r²SCAN run on AgCuSe (Cmcm) finished: ρ_calc = 6.92 g/cm³, energy above the lowest-energy combination of other phases = 42 meV atom⁻¹, cohesive energy = 3.21 eV atom⁻¹; vs measured: AgCuSe (eucairite): density = 7.7 g/cm³
r²SCAN run on CsCu6O8 (C2/m) finished: ρ_calc = 3.67 g/cm³, energy above the lowest-energy combination of other phases = 137 meV atom⁻¹, cohesive energy = 3.80 eV atom⁻¹
r²SCAN run on Li2BiSbO6 (P2/c) finished: ρ_calc = 6.35 g/cm³, energy above the lowest-energy combination of other phases = 16 meV atom⁻¹, cohesive energy = 4.09 eV atom⁻¹
DFT-LDA run on Nb5MoC6 (Cmcm) finished: ρ_calc = 8.22 g/cm³, energy above the lowest-energy combination of other phases = 33 meV atom⁻¹, N(EF) = 0.22 per eV per atom